formula	space group	case	theory	remark	WF [eV]
As2 Mn1 Sc6	-	(10-10) film, about 12 Å thick (on the ordered crystal's own axes), with Ti for the outermost Sc	HSE03	doubtful	3.42
Ag1 Cl6 Cu1 Tl2	I4/mmm, tetragonal	(100) surface plane, 13.7 Å film	PBEsol	-	6.30